DFT results

formula & space group & case & method & remark & result \\
\hline
Ge1 O6 Si2 & #5 & - & PBE & - & density 3.038 g/cm³; mean distance to the nearest neighbour 1.645 Å; lattice constant a 8.807 Å; lattice constant b 5.005 Å; lattice constant c 5.576 Å; β of the conventional cell 90.69 ° \\
Ga3 P2 Sb1 & #119 & - & PBE+D3 & - & volume 23.5 Å³ per atom \\
Ge3 N8 Si3 & #146 & - & PET-OMat-S (machine-learned potential) & - & energy of formation -0.54 eV per atom \\
Al1 Ga1 N3 Sc1 & #107 & biaxially strained by -3% in the (001) plane, cell otherwise fixed & PBEsol & - & lowest optical phonon at the zone centre (negative if imaginary) 171.7 cm⁻¹ \\
Pd1 Ru1 Si1 & #189 & +2% equibiaxial strain in (0001) & PBE & - & density of states within about 0.2 eV of the Fermi level 0.960 states/eV per atom; spin polarisation near the Fermi level -5.57 %; largest spin moment on one atom 0.148 μB \\
Sn2PbSe3 & P-3m1 & - & PET-OMAD-S (machine-learned potential) & - & energy of formation -0.47 eV per atom \\
Al1 As1 In1 Sb1 & #25 & -1.5% equibiaxial strain in (100) & PBE & - & lattice constant a 4.403 Å; lattice constant b 4.311 Å; lattice constant c 12.13 Å; density 4.881 g/cm³; mean distance to the nearest neighbour 2.624 Å; shortest distance from As to its first shell of neighbours 2.523 Å \\
As4 Ba1 Ca1 Mg4 & #10 & - & PBEsol & doubtful & static permittivity 16.7 \\
O6 Pb2 Sb1 Sc1 & #123 & - & r²SCAN+rVV10 & without LO-TO splitting & top optical phonon 802 cm⁻¹ \\
ScAlPAs & Pmm2 & - & r2SCAN & - & calculated band gap 1.16 eV \\
A15 Nb₃Au & - & keeping the Nb₃Ir lattice & optB88-vdW & - & density of states within about 0.2 eV of the Fermi level 1.329 states/eV per atom \\
Ca1 O6 Ru2 Sr1 & #44 & - & SevenNet-l3i5 (machine-learned potential) & - & energy of formation -1.77 eV per atom \\
C1 Mg6 N1 Zn2 & #123 & - & PBE & - & energy of formation -0.07 eV per atom \\
As3 In7 P4 & #160 & - & GFN1-xTB (tight binding) & - & volume 27.1 Å³ per atom \\
Mo1 N3 Zr2 & #71 & - & PBE & - & volume 11.5 Å³ per atom \\
Mg3ZnO4 & Cmmm & - & WC & doubtful: it includes the strain energy of another functional's geometry & energy relative to the R-3m structure -3.02 meV/atom \\
CrF3 & R-3c & +3.6% biaxial strain in the (0001) plane & PBEsol+U & - & net moment 0.75 μB per atom \\
Al1 V1 Zn2 & #123 & -3% equibiaxial strain in (100) & PBE & - & calculated band gap 0.00 eV \\
Co1 Si1 & #59 & - & PBEsol & - & volume 10.9 Å³ per atom \\
Zr2SnTiO8 & I-42m & - & MACE-MPA-0 (machine-learned potential) & - & lowest optical phonon at the zone centre (negative if imaginary) 90.28 cm⁻¹ \\
Ge1 S1 Se1 & - & freestanding sheet, keeping the SnSSe lattice & PBE & doubtful & electron affinity 6.30 eV \\
Au1 S2 Sb1 & #99 & under uniaxial strain of +2.4% in the [110] direction & revPBE+D3(BJ) & - & volume 21.2 Å³ per atom \\
I1 N1 Zn2 & #156 & - & PET-OMAD-S+D3(BJ) (machine-learned potential) & - & volume 18.5 Å³ per atom \\
HfMoO4 & P4/mmm & - & PBE0@PBE & not the ground state & largest spin moment on one atom 1.700 μB \\
Al8 Ta1 Ti3 & #44 & - & EAM (force field) & without LO-TO splitting & top optical phonon 284 cm⁻¹ \\
beta-V₂N & - & - & PET-OMat-S (machine-learned potential) & - & volume 10.6 Å³ per atom \\
S7 Se1 Zr4 & #160 & - & PBE0@PBE & - & calculated smallest direct gap 1.968 eV \\
Fe9 Re1 & #187 & - & PET-OMat-S (machine-learned potential) & - & lowest optical phonon at the zone centre (negative if imaginary) 42.51 cm⁻¹ \\
As3 P1 Zn6 & #166 & - & SevenNet-0 (machine-learned potential) & - & lowest optical phonon at the zone centre (negative if imaginary) -57.17 cm⁻¹ \\
Pb1 Si5 Sn2 & #111 & - & SevenNet-0 (machine-learned potential) & without LO-TO splitting & top optical phonon 393 cm⁻¹ \\
SnCdO2 & P4mm & on the lattice of SnMgO2 & LDA & - & mean electron mass 0.31 electron masses \\
Hg2SeTe & P3m1 & +3% uniaxial strain along [11-20], other dimensions held & SevenNet-0 (machine-learned potential) & without LO-TO splitting & top optical phonon 139 cm⁻¹ \\